First-principles data

According to GW (G0W0 from r2SCAN), BaMnF4 (barium manganese fluoride) [Cmc21] has a calculated smallest direct gap of 6.44 eV, a calculated E_g^SOC of 6.42 eV, a QP renormalization factor Z_VBM of 0.77 and a Z_CBM of 0.87.
According to r²SCAN, HfZrCoCu [Amm2] (remark: elastically unstable) has a crystallographic density D_x of 9.76 g cm⁻³.
According to r²SCAN, CrNi12Sb3 [P4/mmm] has a mean net atomic charge of Cr from Bader analysis of 0.85 e, a mean net atomic charge of Ni from Bader analysis of -0.15 e and a mean net atomic charge of Sb from Bader analysis of 0.32 e.
At the r²SCAN level, ScMg3Cu4 [P4/mmm] shows a formation energy of -0.1 eV per atom.